Computed values

formula, space group, case, theory, result
Ni7CuN2, No. 123, fixed Mn7CuN2 cell, r²SCAN, average nearest-neighbor distance ⟨dNN⟩ 2.141 Å; Ni-site bond distance averaged over the first neighbor shell 2.381 Å
Ti4O5, I4/m, "+3% uniaxial strain along [001], other dimensions held", r²SCAN, average nearest-neighbor distance ⟨dNN⟩ 2.038 Å; smallest first-neighbour distance of oxygen 2.008 Å; longest center-to-vertex distance in the O coordination polyhedron 2.143 Å
Ta2Zn, No. 69, "+2% [010] uniaxial strain, lateral dimensions fixed", r²SCAN, average nearest-neighbor distance ⟨dNN⟩ 2.793 Å; smallest first-neighbour distance of tantalum 2.793 Å; longest center-to-vertex distance in the Ta coordination polyhedron 3.564 Å
alpha-tellurium(IV) oxide, No. 92, "+2% [001] uniaxial strain, lateral dimensions fixed", HSE, average nearest-neighbor distance ⟨dNN⟩ 1.868 Å; smallest first-neighbour distance of oxygen 1.868 Å; longest center-to-vertex distance in the O coordination polyhedron 2.111 Å